Simulation summary

According to rev-vdW-DF2, an ordered monolayer of the carboxylic acid C12H22O2 (R-COOH → RCOO* + H*, R = undec-10-enyl, H* on a surface anion) on bare anatase TiO2(101) (2.58 molecules per nm², 1 per cell) (remark: this kind of calculation missed its lab check) has a monolayer thickness d between the uppermost atoms of the uncoated substrate and of the molecules, neglecting H of 8.0 Å.
At the rev-vdW-DF2 level, an ordered monolayer of the sulfonic acid C8H18O3S (R-SO3H → RSO3* + H*, R = octyl, H* on a surface anion) on clean MgO(100) surface (Γ = 3.25 molecules nm⁻², 2/cell) (remark: this kind of calculation missed its lab check) shows a monolayer thickness d between the uppermost atoms of the uncoated substrate and of the molecules, neglecting H of 9.4 Å.
At the rev-vdW-DF2 level, an ordered monolayer of the thiol C12H10S (R-SH → RS* + ½ H2, R = biphenyl-4-yl) on unmodified rhodium (111) (Γ = 3.22 molecules nm⁻², 1/cell) (remark: this kind of calculation missed its lab check) shows a monolayer thickness d between the uppermost atoms of the uncoated substrate and of the molecules, neglecting H of 7.9 Å.
According to rev-vdW-DF2, an ordered monolayer of the carboxylic acid C12H24O2 (R-COOH → RCOO* + H*, R = undecyl, H* on a surface anion) on bare wurtzite ZnO(10-10) (Γ = 3.98 molecules nm⁻², 2/cell) (remark: this kind of calculation missed its lab check) has a monolayer thickness d between the uppermost atoms of the uncoated substrate and of the molecules, neglecting H of 12.6 Å.
At the rev-vdW-DF2 level, an ordered monolayer of the amine C4H11N (R-NH2 → RNH2*, R = butyl) on theta-TaN(0001) terminated by Ta (Γ = 3.84 molecules nm⁻², 2/cell) (remark: this kind of calculation missed its lab check) shows a monolayer thickness d between the uppermost atoms of the uncoated substrate and of the molecules, neglecting H of 5.8 Å.
According to rev-vdW-DF2, an ordered monolayer of the carboxylic acid C13H26O2 (R-COOH → RCOO* + ½ H2, R = dodecyl) on bare Re(0001) (4.36 molecules per nm², 2 per cell) (remark: this kind of calculation missed its lab check) has a monolayer thickness d between the uppermost atoms of the uncoated substrate and of the molecules, neglecting H of 14.4 Å.
At the rev-vdW-DF2 level, an ordered monolayer of the amine C6H7N (R-NH2 → RNH2*, R = phenyl) on clean RuO₂(110) surface (Γ = 2.55 molecules nm⁻², 1/cell) (remark: this kind of calculation missed its lab check; r2SCAN+rVV10's magnetism here may be an artefact; without spin, though the layer may be magnetic) shows a monolayer thickness d between the uppermost atoms of the uncoated substrate and of the molecules, neglecting H of 3.1 Å.
At the rev-vdW-DF2 level, an ordered monolayer of the sulfonic acid C4H10O3S (R-SO3H → RSO3* + H*, R = butyl, H* on a surface anion) on bare tetragonal SrTiO3(001), SrO-ended (2.2 molecules per nm², 2 per cell) (remark: this kind of calculation missed its lab check) shows a monolayer thickness d between the uppermost atoms of the uncoated substrate and of the molecules, neglecting H of 4.8 Å.
According to rev-vdW-DF2, an ordered monolayer of the carboxylic acid C12H24O2 (R-COOH → RCOO* + ½ H2, R = undecyl) on unmodified silver (111) (Γ = 5.56 molecules nm⁻², 2/cell) (remark: this kind of calculation missed its lab check) has a monolayer thickness d between the uppermost atoms of the uncoated substrate and of the molecules, neglecting H of 15.5 Å.
At the rev-vdW-DF2 level, an ordered monolayer of the amine C10H6F17N (R-NH2 → RNH2*, R = 1H,1H,2H,2H-perfluorodecyl) on unmodified ruthenium (0001) (Γ = 3.17 molecules nm⁻², 2/cell) (remark: this kind of calculation missed its lab check) shows a monolayer thickness d between the uppermost atoms of the uncoated substrate and of the molecules, neglecting H of 13.7 Å.
At the rev-vdW-DF2 level, an ordered monolayer of the phosphonic acid C18H39O3P (R-PO(OH)2 → RPO3H* + H*, R = octadecyl, H* on a surface anion) on clean AlN(10-10) surface (Γ = 3.24 molecules nm⁻², 1/cell) (remark: this kind of calculation missed its lab check; protons moved, so the layer isn't quite the equation's product) shows a monolayer thickness d between the uppermost atoms of the uncoated substrate and of the molecules, neglecting H of 16.7 Å.
According to rev-vdW-DF2, an ordered monolayer of the phosphonic acid C8H19O3P (R-PO(OH)2 → RPO3* + H2, R = octyl) on unmodified nickel (111) (Γ = 3.21 molecules nm⁻², 1/cell) (remark: this kind of calculation missed its lab check) has a monolayer thickness d between the uppermost atoms of the uncoated substrate and of the molecules, neglecting H of 8.5 Å.